Calculated properties

The (110) facet of VCo3Ga2 [P4/mmm] (t_film = 3.8 Å) was studied in r2SCAN (remark: doubtful), where its average DOS within approximately ±0.2 eV of the Fermi level equals 0.719 states/eV per atom, its spin polarization around the Fermi energy equals -14.53 % and its largest atomic spin magnetic moment equals 1.732 μ_B.
Within SCAN+rVV10, the (11-20) facet of ZrPdAg [P63/mmc] (t_film = 9.4 Å) is found to have a work function φ of 4.17 eV.